First-principles data

We ran r2SCAN+rVV10 on a surface Ru atom (bonded to 9 Ru, and to C and Hf of the adsorbate; 0.1 Å above the adsorbate-free surface's top heavy atom; one of 2 alike) beside intact adsorbed Hf(MeCp)2Me(OMe) on adsorbate-free Ru (0001) facet (surface concentration Γ = 0.63 nm⁻²) (remark: partly dissociated, with a bond stretched by over 18%; at best metastable, as a reacted form is lower) and found that its minimum Ru–Ru bond length is 2.62 angstrom, its length of the longest ruthenium–ruthenium bond is 2.89 angstrom, its Ru–C bond length to the adsorbate is 2.16 angstrom and its Ru–Hf bond length to the adsorbate is 2.67 angstrom.

When W on Bi's site in rhombohedral Bi2Te3 (R-3m) is calculated with DD-RSH-CAM, the nearest-neighbour W–Te distance, charge state +1 is 2.75 angstrom, the magnitude of the W displacement from its lattice site for defect charge +1 is 0.22 angstrom, the nearest-neighbour W–Te distance, charge state 0 is 2.81 angstrom and the magnitude of the W displacement from its lattice site for defect charge 0 is 0.26 angstrom.

We ran r2SCAN-D4/SMD//B3LYP-D4 on the aqueous cleavage of the Si-O bond of Si(CH3)2-O in the ring Si(CH3)2O(SiH2O) (a cluster model of a low-k organosilicate) by acid hydrolysis with H3O⁺ (3 further explicit waters, etchant at 1 mol/L, associative path) (remark: this method missed its lab check; probably too high, as the hydronium must stay beside the bond) and found that its reactant-complex free energy at 25 °C, referenced to the free reactants is 32.3 kJ mol⁻¹, its Gibbs free energy of the first transition state (Si-O bond formation) relative to the separated reactants at 25 °C is 48.1 kJ mol⁻¹, its G(adduct intermediate) − G(separated reactants) at 25 °C is 46.9 kJ mol⁻¹, its Gibbs free energy of TS2 (Si–O bond cleavage with H transfer) relative to the separated reactants at 25 °C is 43.5 kJ mol⁻¹ and its Gibbs energy ΔG of the post-reactive complex relative to the reactants at infinite separation (25 °C) is -61.2 kJ mol⁻¹.

When h-BN-like Zn<sub>0.67</sub>Mg<sub>0.33</sub>O with 4.17% Al and 2.08% compensating vacancies on the cation sublattice, constrained to be planar (cell and ions relaxed to zero stress, single Zn<sub>29</sub>Mg<sub>16</sub>Al<sub>2</sub>O<sub>48</sub> SQS cell) is calculated with r2SCAN+rVV10, the effective coordination number (ECN) of Zn is 4.6, the mean bond distance of Zn to its bonded neighbours is 2.035 angstrom, the effective coordination number (ECN) of Mg is 4.7, the mean bond distance of Mg to its bonded neighbours is 2.022 angstrom, the effective coordination number (ECN) of Al is 4.3 and the mean bond distance of Al to its bonded neighbours is 1.847 angstrom.

When ZrSSe on HfSe<sub>2</sub> with the Se plane at the interface (Se-Zr-S upward), sliding from AbC AcB to AbC BaC stacking (bottom-up stacking notation, uppercase anions, strained into a commensurate 1×1 cell) is calculated with r2SCAN+rVV10 (remark: not checked against measurements), the E<sub>b</sub> (AbC BaC stacking) is 16.56 meV/Å^2, the interlayer sliding energy barrier E<sub>b</sub> from AbC BaC stacking order is 13.25 meV per unit cell, the sliding barrier per area out of AbC BaC stacking is 1.093 meV/Å^2, the interlayer sliding energy barrier E<sub>b</sub> from AbC AcB stacking order is 12.85 meV per unit cell and the peak interlayer shear stress (AbC BaC start) is 254 MPa.

We ran r2SCAN ΔSCF on r2SCAN+rVV10 geometries on an O atom (bonded to Ru; one of 2 alike) of intact adsorbed RuO4 on Si<sub>0.5</sub>Ge<sub>0.5</sub>(100) with all dimers as OH–Si–Ge–H, alternating in orientation along the row (surface concentration Γ = 0.82 nm⁻²) (remark: not checked against measurements; one random arrangement of the alloy; at best metastable, as a reacted form is lower; a bond of the surface opens; less sure, as electrons probably drifted into a level that the hole pulls down) and found that its O 1s core-level shift (CLS) from the line of O bound to Ru in gas-phase RuO<sub>4</sub> is -4.38 eV and its final-state contribution to the O 1s core-level shift relative to O bonded to Ru in gas-phase RuO<sub>4</sub> is -2.74 eV.

We ran r2SCAN-D4//ωB97X-D3(BJ) on the gas-phase protolysis Ni(dmap)2 + N2H4 → Ni(NH2NH)(dmap) + Hdmap (Hdmap: 1-dimethylamino-2-propanol, dmap: 1-dimethylamino-2-propoxide) (remark: the same calculation in ωB97M-V missed its lab check on activation energies; the saddle lies below the separated products; spin-contaminated; part of the path wasn't followed, so the barrier may be higher) and found that its singlet TS enthalpy relative to isolated reactants (T = 298 K) is 54.7 kJ mol⁻¹.

When the aqueous In(OH)<sub>2</sub>(H<sub>2</sub>O)-AsH<sub>2</sub> + OH⁻ reaction (In–As cleavage, InAs cluster model) (hydrolysis reaction, 6 additional explicit waters, etchant concentration 1 mol/L) is calculated with r2SCAN-D4/SMD//B3LYP-D4 (remark: this method missed its lab check; the metal has fewer neighbors than in many solids, so may react far more easily than its film; the metal may hold too few waters; ωB97M-V's barriers on metals are below measured ones), the Gibbs energy of activation at 25 °C taken as the largest increase from the reactants or any preceding minimum is 98.5 kJ mol⁻¹ and the log10 of the per-bond transition state theory rate in s⁻¹ at 25 °C in 1 M etchant is -4.5.

We ran HSE06 on r2SCAN geometries on an O atom (bonded to 1 Ga and 2 Zn; to 1 In, 1 Ga and 2 Zn without the defect; 2.71 Å from the defect) at interstitial H (charge -1; as H on metal; nearest metals In at 1.8 Å, Zn at 2.1 Å, Ga at 2.7 Å, Zn at 3.1 Å and Ga at 3.5 Å) in amorphous 3:2:1 indium-gallium-zinc oxide (remark: such values missed their lab check; a learned potential made the glass; usually not the lowest form at this charge) and found that its NQCC C_Q for ¹⁷O is 4.89 MHz.

We ran binary-encounter-Bethe (BEB) theory on G0W0 levels//ωB97X-D3(BJ) on gaseous Ge(OEt)3 (name: triethoxogermanium) (remark: not checked against measurements) and found that its total cross section for ionization by electron impact at 70 eV is 26.3 Å², its total cross section for ionization by electron impact at 100 eV is 25.9 Å², its total cross section for ionization by electron impact at 200 eV is 20.8 Å², its total cross section for ionization by electron impact at 500 eV is 12.4 Å² and its total cross section for ionization by electron impact at 1000 eV is 7.51 Å².

We ran harmonic transition-state theory on optB88-vdW//rev-vdW-DF2 on the reaction MoO2Br2* → MoOBr2* + O* on Si-terminated tetragonal MoSi2(112) precovered with 16.9 Si per nm² (1.24 nm² cell) (remark: the same calculation in rev-vdW-DF2 missed its lab check on clean surfaces' barriers; the surface itself rearranges; the layer rearranges into a lower form than its reference; the layer has a lower arrangement that the search missed; the barrier may be too high, as the path starts above the reactants' lowest state; counts from the reactant's rearranged layer; the top may be too high, as its layer is in a higher form than the reactant's; may be too fast, as any rise to the separated fragments isn't counted) and found that its log10(k<sub>1</sub>/s⁻¹), forward step, T = 200 °C is 6.9, its log10(k<sub>1</sub>/s⁻¹), forward step, T = 300 °C is 7.9 and its log10(k<sub>1</sub>/s⁻¹), forward step, T = 400 °C is 8.6.

We ran optB88-vdW on rev-vdW-DF2 geometries on an ordered monolayer of the alcohol C10H5F17O (R-OH → RO* + H*, R = 1H,1H,2H,2H-perfluorodecyl, H* on a surface anion) on bare rutile SnO2(110) (1.86 molecules per nm², 2 per cell) (remark: this kind of calculation missed its lab check; sensitive to the slab's thickness; such changes were mostly too negative) and found that its change in work function after coating, taken as the vacuum-level step with band bending neglected is -0.97 eV.

We ran LAK on r2SCAN geometries on an O atom (bonded to 4 In; 3.53 Å from the defect) at interstitial H (charge +1; as a hydroxyl; nearest metals Zn at 2.4 Å, In at 2.7 Å, In at 2.8 Å, In at 3.0 Å and In at 3.5 Å) in amorphous ternary oxide containing indium and zinc in a mole ratio of 5 to 1 (remark: such values missed their lab check; a learned potential made the glass) and found that its NQCC C_Q for ¹⁷O is 3.02 MHz.

We ran rev-vdW-DF2 on CH<sub>3</sub>C(a) → CH<sub>2</sub>C(a) + H(a) on the Rh(100) facet (remark: this method missed its lab check) and found that its barrier height from the adsorbed reactant to the transition state is 0.69 eV.

We ran PBEsol on HSE06 geometries on Ga on Si's site next to Mg on Si's site in α-quartz SiO2 (P3221) (charge 0, spin 1/2, about C1 symmetry, nucleus: Si with 4 O at 1.60 to 1.62 Å, 3.58 Å from the atom with the most spin) (remark: the isotropic part lacks core polarization) and found that its isotropic HFCC of ²⁹Si is 0.39 MHz and its b(²⁹Si) (A∥ = a + 2b) is -0.29 MHz.

We ran rev-vdW-DF2 on CH<sub>3</sub>CH(CH<sub>3</sub>)NC(CH<sub>2</sub>)NCH(CH<sub>3</sub>)CH<sub>3</sub> adsorbed on CoSi<sub>2</sub>(110) exposing both Co and Si atoms and found that its net adsorbate charge (Bader partitioning of the electron density) is -1.42 e, its ΔWF on adsorption, 1.62 nm² per adsorbate is -1.00 eV and its highest harmonic wavenumber of the adsorbate is 3095 1/cm.

When CH₂C(O)CHCHCHC* + O* -> CH₂C(O)CCHCHC* + OH* on Pt (111) is calculated with rev-vdW-DF2 (remark: this method missed its lab check), the transition-state energy relative to the separately adsorbed reactants is 1.17 eV.

When the wet-etch step in which H<sub>3</sub>PO<sub>4</sub> in water breaks the W-O bond of the WO<sub>3</sub> cluster model WO<sub>2</sub>(OH)-OWO<sub>2</sub>OH (no extra explicit waters, [etchant] = 1 mol/L, route where the incoming group first coordinates the metal) is calculated with LC-ωPBE-D3(BJ)/SMD//B3LYP-D4 (remark: this method missed its lab check; in ωB97M-V/SMD it lies below a neighboring minimum, so is no barrier from that side; includes the metal's uptake of water; the metal may hold too few waters; forms with a further bridge, which can be much lower, were left out), the Gibbs free energy of TS3 (W-O bond cleavage) relative to the separated reactants at 25 °C is 3.0 kJ mol⁻¹.

We ran LAK on r2SCAN geometries on an O atom (bonded to 1 In and 3 Zn; 3.08 Å from the defect) at interstitial H (charge +1; as a hydroxyl; nearest metals Zn at 2.3 Å, In at 2.5 Å, In at 2.5 Å, In at 2.7 Å and In at 2.8 Å) in amorphous In-Zn oxide (In:Zn = 1:3) (remark: such values missed their lab check; a learned potential made the glass; the sign means little, as η is near 1) and found that its NQCC C_Q for ¹⁷O is 1.45 MHz.

We ran PBE0-D3(BJ)//ωB97X-D3(BJ) on the abstraction Sn(CH<sub>3</sub>)<sub>4</sub>(g) + F(g) → Sn(CH<sub>2</sub>)(CH<sub>3</sub>)<sub>3</sub>(g) + HF(g) and found that its enthalpy of reaction at 298 K is -132.5 kJ mol⁻¹.

When an Ir dopant on a Sr site (Ir<sub>Sr</sub>) in Aurivillius-phase SBT (Cmc2<sub>1</sub>) (Δμ<sub>i</sub> = 0 for all elements, relative to the elemental phases) is calculated with HSE (remark: a hybrid suits this metal reservoir poorly; not checked against measurements), the energy of defect formation with the Fermi level at the gap centre is 7.84 eV, the defect charge state q (E<sub>F</sub> at midgap) is 1 e, the ΔE<sub>f</sub>(q = +3) with the Fermi energy at the VBM is 3.58 eV, the ΔE<sub>f</sub>(q = +2) with the Fermi energy at the VBM is 4.64 eV, the ΔE<sub>f</sub>(q = +1) with the Fermi energy at the VBM is 5.96 eV and the ΔE<sub>f</sub>(q = -1) with the Fermi energy at the VBM is 11.44 eV.

When the O-O pair (O<sub>P</sub>–O<sub>P</sub>) in indium(III) phosphide (InP) (charge 0, C2v symmetry, local vibrational mode: the highest of 5, shared by the defect's O and O) is calculated with PBEsol at r2SCAN's lattice, the harmonic mode frequency ω (64-site supercell, Brillouin zone sampled at one point) is 381 1/cm.

We ran PBEsol on r2SCAN geometries on Ru vacancy diffusion in intermetallic Ru<sub>2</sub>Al<sub>3</sub> (I4/mmm) (self-diffusion) (remark: not checked against measurements; activation energies built on it missed their lab check) and found that its migration barrier within the (001) plane is 3.09 eV and its upper-bound activation energy for migration in three dimensions is 6.66 eV.

We ran r²SCAN on an O atom (bonded to 2 In, 1 Ga and 1 Zn; 2.94 Å from the defect) at interstitial H (charge -1; as a hydroxyl; nearest metals Zn at 2.5 Å, Zn at 2.8 Å, In at 2.8 Å, In at 2.8 Å and Zn at 2.8 Å) in amorphous 5:1:3 indium-gallium-zinc oxide (remark: not checked against measurements; a learned potential made the glass; it may ionize in a larger cell; metals trap two of the electrons, and in HSE06 such forms are almost never as stable as charge +1; includes a lasting rearrangement of the glass; without the cell's charged background, about 0.2 eV higher per unit of positive charge; with the core hole its sign may differ) and found that its O 1s binding energy shift without final-state effects, relative to the O average in the defect-free film is 0.53 eV and its O 1s binding energy shift in the initial-state approximation, relative to the same atom without the defect is -0.27 eV.

When an O atom (bonded to 2 In and 2 Zn; 2.52 Å from the defect) at an O vacancy holding one H (charge -1; as H on metal; the missing O was bonded to 3 In and 1 Zn; nearest metals In at 1.9 Å, In at 2.1 Å, In at 2.6 Å, Zn at 2.7 Å and In at 2.9 Å) in amorphous ternary oxide containing indium and zinc in a mole ratio of 2 to 1 is calculated with r²SCAN (remark: such values missed their lab check; a learned potential made the glass; it may ionize in a larger cell; metals trap two of the electrons, and in HSE06 such forms are almost never as stable as charge +1), the NQCC C_Q for ¹⁷O is 3.02 MHz and the asymmetry parameter η of the electric field gradient tensor is 0.36.

We ran LC-ωPBE-D3(BJ)/SMD//B3LYP-D4 on aqueous HF-assisted H<sub>2</sub>O<sub>2</sub> oxidation of the Ge-H bond of GeH(SiH<sub>3</sub>)<sub>2</sub>-H, a cluster model for SiGe (+3 explicit H2O, [preassociated etchant] = 1 M, one-step oxidation) (remark: this method missed its lab check) and found that its reactant-complex free energy at 25 °C, referenced to the free reactants is 24.8 kJ mol⁻¹, its Gibbs energy barrier ΔG‡ from separated reactants, new Ge-O and H-O bonds, cleaved Ge-H and O-O bonds and H transfer, 25 °C is 167.3 kJ mol⁻¹ and its Gibbs energy ΔG of the post-reactive complex relative to the reactants at infinite separation (25 °C) is -339.8 kJ mol⁻¹.

We ran HSE06 ΔSCF on r2SCAN geometries on the Ga-Zr pair (Ga<sub>Al</sub>–Zr<sub>Al</sub>) in aluminum nitride (AlN) (charge +1, atom: N with 2 Al at 1.90 Å, 1 Ga at 1.97 Å and 1 Zr at 2.06 Å, 2.0 Å from the defect) (remark: such values missed their lab check) and found that its E<sub>B</sub>(N 1s) − E<sub>B</sub>(N 1s, perfect crystal) is 0.70 eV.

We ran GGA-PBEsol on a single S adatom on Zr(0001) (remark: not checked against measurements) and found that its adatom adsorption energy, E<sub>ads</sub> = E(slab+atom) − E(slab) − E(atom) is -7.003 eV.

When N on O's site near the interface of amorphous HfO2 on amorphous InGaZn4O7 (0.2 Å into the amorphous InGaZn4O7 from interface 2, at a site bonded to 2 Hf + 1 Zn) is calculated with HSE (remark: one site in one model; the glass itself may hold the carrier; includes a wider rearrangement of the stack; not converged with the cell's size; this method missed its lab check; includes rebonding), the configuration coordinate displacement ΔQ for the +3/+1 transition is 20.3 amu^½ Å.

When SrO-terminated tetragonal SrTiO<sub>3</sub> (001), bare before modification, with 2.5 O/nm² substituted by 2 Cl each (in-plane supercell area: 1.21 nm2) is calculated with r2SCAN+rVV10 (remark: a rebuilt layer, which a real surface needn't reach), the initial-state mean Bader charge of the surface strontium atoms that go on to bond 2 added Cl is 1.61 e, the mean net atomic charge (Bader) after modification, surface Sr with 2 added Cl neighbours is 1.62 e, the mean Sr–O back-bond length before modification, for back bonds that stay intact, surface Sr bonded to 2 of the added Cl is 2.662 angstrom and the average length of the unbroken Sr–O back bonds after surface modification, for surface Sr atoms with 2 added Cl attached is 2.669 angstrom.

We ran DD-r2SCAN on Ga on Si's site next to Sn on Si's site in diamond cubic Si (Fd-3m) (net spin 1 μB at charge 0 and 0 μB at charge -1) (remark: the pair isn't bound at some charges; such values missed their lab check) and found that its ħΩ (charge 0, 0/-1 configuration coordinate) is 23 meV, its Franck–Condon relaxation energy in charge state -1 after a vertical transition from charge state 0 is 0.13 eV, its S (q = -1, from the q = 0 geometry) is 4.6, its ħΩ (charge -1, 0/-1 configuration coordinate) is 27 meV and its PL FWHM (0 K, electron capture, initial charge 0) is 0.14 eV.

We ran r2SCAN+rVV10 on the reaction H2O(g) → O(surface) + H2(g) on O/Au(111) with 6.9 O atoms nm⁻² adsorbed on the originally clean surface (in-plane supercell area: 0.87 nm2) (remark: this method missed its lab check; a rebuilt layer, which a real surface needn't reach) and found that its ΔE<sub>r</sub> averaged over coverage from 0 to this value is 2.29 eV.